Within r2SCAN+rVV10, In1 Pb7 Te8 (Fm$\bar{3}$m, #225) is found to have a formation enthalpy of -0.5 eV atom⁻¹.